{"compound": "originally bare monoclinic HfO₂(-111) to which HF has been added at 0.8 per nm²", "system": "recoil ejection of Hf from the surface, kick along the outward normal to the Hf atom, which has 6 Hf-O and 1 Hf-F bonds to the surface and lies 1.71 Å below the highest atom, 1.31 nm² cell at 0 K, one trajectory after a recoil of 25.3 eV, the departing fragment being the kicked atoms with any ligands that hung on them, less any that have broken away", "method": "r2SCAN molecular dynamics", "restoring force on the departing fragment at 113.43 fs [eV/Å]": 0.25, "restoring force on the departing fragment at 146.25 fs [eV/Å]": 2.16, "restoring force on the departing fragment at 177.22 fs [eV/Å]": -2.78, "restoring force on the departing fragment at 206.95 fs [eV/Å]": 0.30, "restoring force on the departing fragment at 241.94 fs [eV/Å]": -3.01}